Computed values

amorphous Ga-Zn mixed oxide with a molar Ga-to-Zn ratio of 2:1, O atom (bonded to 2 Ga and 1 Zn; 2.78 Å from the defect) at an O vacancy holding one H (charge +1; as H on metal; the missing O was bonded to 2 Ga and 1 Zn; nearest metals Ga at 1.8 Å, Zn at 2.1 Å, Ga at 2.7 Å, Ga at 3.6 Å and Ga at 3.6 Å) / LAK on r2SCAN geometries (remark: such values missed their lab check; a learned potential made the glass) / C_Q (e²qQ/h) of ¹⁷O: 5.16 MHz
amorphous In-Ga-Zn-O (In:Ga:Zn = 3:2:1), Ga atom (bonded to 5 O; 3.26 Å from the defect) at an O vacancy with one H 6.8 Å away (charge +1; as H on metal; the missing O was bonded to 2 In, 1 Ga and 1 Zn; the metals nearest to the vacant site are Zn at 1.9 Å, In at 1.9 Å, Ga at 2.3 Å, In at 2.5 Å and In at 3.4 Å) / DFT (r2SCAN) (remark: not checked against measurements; a learned potential made the glass; includes a lasting rearrangement of the glass; without the cell's charged background, about 0.2 eV higher per unit of positive charge; with the core hole its sign may differ) / ΔEB(Ga 1s, initial state) with respect to the pristine-film Ga average: 0.60 eV / initial-state contribution to the Ga 1s binding energy shift, referenced to the same atom with no defect present: 0.33 eV
(111)-oriented germanium in which every top surface atom carries one H atom, etch step (*Ge)SiHF2 + HF(g) + H2O(g) → *GeH + H2O(g) + SiHF3(g) (HF breaking the last Si-Ge back bond, with H2O as the proton's relay), 1.25 nm² cell / HSE06-D3(BJ)//r2SCAN+rVV10 (remark: r2SCAN+rVV10 missed its lab check on barriers; a lower path may exist; other bonds change too) / E_act (adsorbed reactants → TS): 1.13 eV / ΔE‡ measured from the separated reactants: 0.43 eV / activation energy of the reverse reaction starting from the adsorbed products: 1.85 eV
TiSi₂(C54)(001), rearranged from the bare surface, at 11.5 adsorbed O per nm², 1.57 nm² cell / r2SCAN+rVV10 (remark: a rebuilt layer, which a real surface needn't reach; r2SCAN+rVV10's magnetism here may be an artefact) / ⟨q_Bader⟩ before modification, surface Ti sites taking up 1 added O: 1.28 e / post-modification mean Bader charge of surface Ti bound to 1 added O: 1.37 e / bond distance before modification, averaged over the intact back bonds to the Si and Ti neighbors of surface Ti that goes on to bind 1 added O: 2.715 Å / mean bond distance ⟨r⟩ after surface treatment for the surviving backbonds to Si and Ti of a surface Ti atom with 1 newly attached O: 2.762 Å
rock-salt titanium mononitride in #225, vanadium–vacancy pair moving on the titanium sublattice, path: the lowest for long-range travel / DFT (r2SCAN) (remark: a rival form or path lies close; not checked against measurements) / activation volume for migration (positive when the barrier increases with pressure): 6.2 Å^3 / minimum ∂Em/∂ε_biax over orientations, (001) plane, tensile strain positive: -275 meV/% / biaxial strain sensitivity of the activation energy for migration, (001) plane, tension positive, signed maximum over orientations: -131 meV/% / smallest signed change in migration barrier per unit tensile strain over all orientations, uniaxial stress along [100]: -113 meV/% / max. dE_m/dε over orientations (uniaxial stress ∥ [100], tensile ε > 0): 6 meV/%
reaction Co(acac)* → Co(CH3C(O)CC(CH3)O)* + H* on Co/Si-terminated CoSi2(110), acac: acetylacetonate / harmonic transition-state theory on r2SCAN+rVV10//rev-vdW-DF2 (remark: the same calculation in rev-vdW-DF2 missed its lab check on barriers; the surface itself rearranges; DFT didn't follow the whole path) / log10(kf/s⁻¹) at 200 °C: 5.8 / log10(kf/s⁻¹) at 300 °C: 7.1 / log10(kf/s⁻¹) at 400 °C: 8.0 / lg(k_rev/s⁻¹) at 300 °C, site-normalised, unit coverages: 4.9
Si₃N₄ on polar Al₀.₂₅Ga₀.₇₅N surfaces, Si atom (bonded to 4 N at 1.68 to 1.88 Å; 2.4 Å from the defect's centre; 4.4 Å into the amorphous Si3N4 from the interface at the N face (000-1) of Al0.25Ga0.75N) at an N vacancy (charge +3; 5.3 Å into the amorphous Si3N4 from the interface at the N face (000-1) of Al0.25Ga0.75N) in a stack / HSE06 ΔSCF (remark: atoms' shifts narrowly missed their lab check; one small model of the interface; includes a wider rearrangement of the stack; atoms move off their sites; the frozen core made Si's shifts 12% too large in test molecules) / Si 2p core-level shift relative to the same atom in the defect-free structure: 1.17 eV
SiMe3(NMe2) adsorbed on AlN(0001), with OH on three in four of the top Al atoms and H2O on the rest, coverage 1.00 per nm², intact / r2SCAN+rVV10 (remark: not checked against measurements; the slab has an unscreened polarization field; the surface is metastable, as it has a lower form) / E_ads (negative for stable adsorption): -0.70 eV